Computed values

PBE+D3(BJ) run on ZrCl in F-43m finished: density of states at the Fermi level = 1.603 states/eV per atom, energy relative to the R-3m structure = 1172 meV/atom
PBE run on SnPbGe2 in No. 115, -1% strain applied along the [001] axis (remark: doubtful: the k-mesh, or the interpolation on it, may be too coarse) finished: density of states at the Fermi level = 0.103 states/eV per atom
r2SCAN+D3(BJ)-ATM run on SbGaSe2Te in No. 160 finished: density of states at the Fermi level = 0.081 states/eV per atom
MS2 run on fcc Pt finished: density of states at the Fermi level = 1.915 states/eV per atom, mean Fermi velocity = 4.184 10⁵ m/s
PBE run on TlBPAs in No. 160, biaxially strained by -3% in the (11-20) plane finished: density of states at the Fermi level = 0.106 states/eV per atom, mean in-plane stress, positive in tension = -4.248 GPa
r2SCAN run on Sr2Mn2ZnSb3 in No. 107 finished: density of states at the Fermi level = 0.258 states/eV per atom, spin polarisation near the Fermi level = 10.04 %, largest spin moment on one atom = 3.736 μB
PBE run on TiNbGeSi3 in No. 5, +1% strain applied along the [100] axis finished: density of states at the Fermi level = 0.250 states/eV per atom
PBE run on ZrMnCoAl in F-43m finished: density of states at the Fermi level = 1.322 states/eV per atom, mean Fermi velocity = 1.374 10⁵ m/s, spin polarisation near the Fermi level = -93.27 %, largest spin moment on one atom = 0.942 μB